First-principles data

* perovskite SrTiO3 with 2 Pb for Sr in 8 formula units, one quasi-random cell, stress-free: DFT-PBEsol (remark: not checked against measurements) ΔE vs. 0.75 SrTiO3 (perovskite) + 0.25 PbTiO3 (perovskite) 14.0 meV per formula unit